Computed values

Q: What does DFT (r2SCAN) give for Fe4As (space group R-3m)?
A: The mass per unit volume is 8.14 g/cm³, the energy relative to the most stable decomposition products is 45 meV per atom, the cohesion energy is 4.31 eV/atom and the density of states at the Fermi level is 0.50 per eV per atom.

Q: What does DFT (r2SCAN) give for AcPaO4 (space group R-3m)?
A: The volume is 14.9 A^3/atom.

Task: estimate the DFT (r2SCAN) result for Pd2PtCu (space group P4/nmm) (remark: the magnetic order is undecided).
Answer: energetic preference for ferromagnetism over the lowest-lying alternative ordering 1 meV per magnetic atom

Task: estimate the r2SCAN+rVV10 result for NaTlBr2 (space group I41/amd).
Answer: mass per unit volume 5.09 g/cm³, energy relative to the most stable decomposition products 52 meV per atom and cohesion energy 2.94 eV/atom

Task: estimate the DFT (r2SCAN) result for Ba2NCl (space group R-3m).
Answer: mass per unit volume 4.84 g/cm³, energy relative to the most stable decomposition products -51 meV per atom and cohesion energy 4.13 eV/atom

Q: What does r2SCAN+U give for HoCrWO6 (space group Pna21)?
A: The shear elastic modulus is 102 GPa and the modulus of elasticity in tension is 258 GPa.

Q: What does DFT (r2SCAN) give for KBaRuO4 (space group P4/nmm)?
A: The largest local moment is 1.27 μ_B, the magnetization is 0.00 T and the energetic preference for ferromagnetism over the lowest-lying alternative ordering is -78 meV per magnetic atom.

Q: What does DFT (r2SCAN) give for Re2RuOs (space group Imm2)?
A: The volume is 14.2 A^3/atom.